DFT results

crystal & space group & system & theory & aluminum-27 nuclear quadrupole coupling eQV_zz/h [MHz] & atomic spin population (Voronoi partitioning) [electrons] \\
\hline
w-aluminum nitride & - & B_Al-Sc_Al complex, charge -1, spin 1/2, about C1 symmetry, nucleus: Al with 4 N at 1.90 to 1.94 Å, 2.84 Å from the atom with the most spin & DD-PBE0 on HSE06 geometries & -2.03 & 0.122 \\
α-Al2O3 & R-3c & Y on Al's site next to interstitial O, charge +1, spin 1/2, about C1 symmetry, nucleus: Al with 6 O at 1.77 to 1.96 Å, 1.79 Å from the atom with the most spin & PBEsol on HSE06 geometries & -10.1 & -0.002 \\